- orthorhombic vanadium tantalum phosphide VTaP₂ (Imm2): optB88-vdW density of states within about 0.2 eV of the Fermi level 0.243 states/eV per atom, mean Fermi velocity 2.490 10⁵ m/s
- PtInSi (F-43m): DFT (PBEsol) density of states within about 0.2 eV of the Fermi level 0.341 states/eV per atom, mean Fermi velocity 9.292 10⁵ m/s, shear modulus (Hill average) 17.65 GPa, Young's modulus (Hill average) 50.64 GPa, elastic constant C11 161.1 GPa, elastic constant C12 112.4 GPa
- rhombohedral Ta-W-Nb compound Ta₂W₄Nb (R-3m): r2SCAN meta-GGA (remark: doubtful: the average over energy may be far from the value at the Fermi level itself, and can even change the other way) density of states within about 0.2 eV of the Fermi level 0.585 states/eV per atom
- tetragonal Ti-Nb-Au compound TiNbAu (P4/nmm), under 16 GPa: r2SCAN+SOC density of states within about 0.2 eV of the Fermi level 0.822 states/eV per atom
- orthorhombic titanium silicide Ti₂Si (Immm), lattice fixed to that of Ti₂Ga: PBEsol+SOC density of states within about 0.2 eV of the Fermi level 0.805 states/eV per atom, mean Fermi velocity 3.093 10⁵ m/s
- tetragonal Cd-Hf-Zn compound CdHfZn (I4mm): OFR2 density of states within about 0.2 eV of the Fermi level 0.529 states/eV per atom, mean Fermi velocity 5.449 10⁵ m/s
- YGaH6 (R-3m), -1% biaxial strain in the (0001) plane: rVV10 density of states within about 0.2 eV of the Fermi level 0.085 states/eV per atom, energy relative to the unstrained cell 1.069 meV/atom, mean in-plane stress, positive in tension -1.722 GPa
- hexagonal nickel silicide Ni₃Si (P6₃/mmc): r2SCAN meta-GGA density of states within about 0.2 eV of the Fermi level 0.598 states/eV per atom, energy relative to the Pm-3m structure 30.64 meV/atom
- In3AlNSb3 (Amm2): DFT (PBEsol) density of states within about 0.2 eV of the Fermi level 0.260 states/eV per atom, shear modulus (Hill average) 16.28 GPa, Young's modulus (Hill average) 44.27 GPa, Poisson's ratio (Hill average) 0.360, Vickers hardness (empirical estimate) 2.458 GPa, longitudinal speed of sound in a polycrystal 3.628 km/s
- CoIn (Pm-3m), on the lattice of RhIn: r2SCAN meta-GGA density of states within about 0.2 eV of the Fermi level 0.889 states/eV per atom, mean Fermi velocity 4.040 10⁵ m/s, spin polarisation near the Fermi level -61.12 %, largest spin moment on one atom 1.250 μB
- hexagonal Pd-In compound Pd₃In (P6₃/mmc): r2SCAN+rVV10 density of states within about 0.2 eV of the Fermi level 0.677 states/eV per atom
- tetragonal La-Ga-Al compound LaGa₂Al₂ (I4/mmm): vdW-DF3-opt2 density of states within about 0.2 eV of the Fermi level 0.410 states/eV per atom
- Ni2In3 (P-3m1): r2SCAN meta-GGA density of states within about 0.2 eV of the Fermi level 0.313 states/eV per atom, Drude plasma energy (mean over directions) 5.209 eV, Drude plasma energy (in the basal plane) 5.581 eV, Drude plasma energy (along c) 4.371 eV, resistivity times mean free path, ρλ (mean over directions) 14.45 10⁻¹⁶ Ω m², resistivity times mean free path, ρλ (in the basal plane) 12.81 10⁻¹⁶ Ω m²
- rhombohedral Ba-Pd-Zn compound BaPdZn₂ (R-3m), +3.6% biaxial strain parallel to (0001): DFT-LDA density of states within about 0.2 eV of the Fermi level 0.555 states/eV per atom, mean Fermi velocity 5.246 10⁵ m/s, energy relative to the unstrained cell 27.54 meV/atom, mean in-plane stress, positive in tension 5.242 GPa
- tetragonal Ru-Pt-Au-Al compound RuPt₂AuAl₂ (P-4m2), lattice fixed to that of RuPt₂CuAl₂: DFT-LDA density of states within about 0.2 eV of the Fermi level 0.625 states/eV per atom
- cubic Nb-Pt-Cu compound NbPtCu₄ (F-43m): HSE06 hybrid DFT density of states within about 0.2 eV of the Fermi level 0.423 states/eV per atom, shear modulus (Hill average) 90.18 GPa, Young's modulus (Hill average) 234.0 GPa, elastic constant C11 314.8 GPa, elastic constant C12 131.1 GPa, elastic constant C44 89.10 GPa
- orthorhombic Hf-Zr-Ga compound Hf₂ZrGa₃ (Cmmm), +1.5% biaxial strain parallel to (001): HSE06 hybrid DFT density of states within about 0.2 eV of the Fermi level 0.538 states/eV per atom, energy relative to the unstrained cell 5.150 meV/atom, mean in-plane stress, positive in tension 2.779 GPa
- VMnFeSn (F-43m), on the lattice of TaMnFeSn: SCAN (remark: doubtful) density of states within about 0.2 eV of the Fermi level 0.870 states/eV per atom, mean Fermi velocity 2.270 10⁵ m/s, spin polarisation near the Fermi level -56.02 %, largest spin moment on one atom 3.159 μB
- tetragonal titanium nickel silicide TiNiSi₄ (P4/mmm): WC density of states within about 0.2 eV of the Fermi level 0.367 states/eV per atom
- rhombohedral Na-Ga compound Na₅Ga₂ (R-3m): BEEF-vdW density of states within about 0.2 eV of the Fermi level 0.527 states/eV per atom
- tetragonal vanadium niobium carbide V₄NbC₄ (I4/m): HSEsol+SOC density of states within about 0.2 eV of the Fermi level 0.469 states/eV per atom
- tetragonal titanium tantalum germanide TiTaGe (P4/nmm): r2SCAN+SOC density of states within about 0.2 eV of the Fermi level 0.497 states/eV per atom
- tetragonal Au-Pt-Sn compound AuPt₂Sn (P4/mmm): optB88-vdW density of states within about 0.2 eV of the Fermi level 0.539 states/eV per atom, mean Fermi velocity 4.875 10⁵ m/s
- TiCo2In (Fm-3m): DFT (PBEsol) density of states within about 0.2 eV of the Fermi level 0.462 states/eV per atom, mean Fermi velocity 3.275 10⁵ m/s, spin polarisation near the Fermi level 69.26 %, largest spin moment on one atom 0.637 μB
- cubic Sc-Zr-Ru-Pt compound ScZrRuPt (F-43m), +1% biaxial strain parallel to (001): DFT (PBEsol) density of states within about 0.2 eV of the Fermi level 0.685 states/eV per atom, mean Fermi velocity 4.581 10⁵ m/s, mean in-plane stress, positive in tension -0.277 GPa
- L10 AuCu (P4/mmm), under uniaxial strain of +2% in the [110] direction, other dimensions fixed: DFT (PBEsol) density of states within about 0.2 eV of the Fermi level 0.300 states/eV per atom, mean Fermi velocity 9.273 10⁵ m/s, energy relative to the unstrained cell 3.334 meV/atom, uniaxial stress, positive in tension 3.986 GPa
- cubic Mg-Ga compound Mg₃Ga (Pm-3m): MS1 density of states within about 0.2 eV of the Fermi level 0.381 states/eV per atom, mean Fermi velocity 10.78 10⁵ m/s, Drude plasma energy (mean over directions) 8.130 eV, resistivity times mean free path, ρλ (mean over directions) 8.733 10⁻¹⁶ Ω m²
- monoclinic iridium tin selenide IrSnSe₄ (C2/m), -1.6% biaxial strain parallel to (100): HSE06+D3(BJ) density of states within about 0.2 eV of the Fermi level 0.412 states/eV per atom, energy relative to the unstrained cell 6.329 meV/atom, mean in-plane stress, positive in tension -2.930 GPa
- tetragonal Hf₃TiCN₃ (P4/mmm), lattice fixed to that of Hf₃ZrCN₃: BEEF-vdW density of states within about 0.2 eV of the Fermi level 0.351 states/eV per atom
- orthorhombic zirconium germanide ZrGe (Cmcm), +3% biaxial (001) strain at constant perpendicular cell length: HSE06 hybrid DFT density of states within about 0.2 eV of the Fermi level 0.318 states/eV per atom, mean Fermi velocity 4.696 10⁵ m/s, energy relative to the unstrained cell 30.85 meV/atom, mean in-plane stress, positive in tension 8.186 GPa
- rhombohedral Ti-V-Fe compound Ti₂V₃Fe (R-3m): HSE12 density of states within about 0.2 eV of the Fermi level 0.363 states/eV per atom
- tetragonal W-Ni-Zn compound WNi₃Zn₂ (P4/mmm): HSE06 hybrid DFT density of states within about 0.2 eV of the Fermi level 0.392 states/eV per atom